Computed values

BaMnFeF7 [P21/c, no. 14] was studied in r2SCAN+U shifted to the HSE06 gap, where its refractive index at 589 nm (along a) equals 1.63, its refractive index at 589 nm (perpendicular to the ab plane) equals 1.65 and its refractive index at 589 nm (along b) equals 1.66.
Within r2SCAN shifted to the HSE06 gap, Tm(HCO2)3 [R3m] is found to have a refractive index at 589 nm (across c) of 1.74 and a refractive index at 589 nm (along c) of 1.71.
Within r2SCAN shifted to the HSE06 gap, ErWO4Cl [C2/m] is found to have a refractive index at 589 nm (along b) of 1.87, a refractive index at 589 nm (at 5° from c) of 1.96 and a refractive index at 589 nm (nearly perpendicular to the bc plane) of 1.97.
Within r2SCAN+U shifted to the HSE06 gap, SrFeF5 [Cm, no. 8] is found to have a refractive index at 589 nm (at 23° from a) of 1.50, a refractive index at 589 nm (along b) of 1.51 and a refractive index at 589 nm (at 24° from c) of 1.52.